{"formula": "AlNaSe2(100) surface", "sg": "I4/mcm", "case": "11.3 Å slab", "xc": "HSE06 hybrid DFT", "theoretical E_gap [eV]": 3.31}
{"formula": "Al5Ga2N7", "sg": "Imm2", "case": "arsenic at the nitrogen position (site 1 of 4), dopant: As, 14.3%", "xc": "LMBJ", "theoretical E_LUMO − E_HOMO [eV]": 0.000}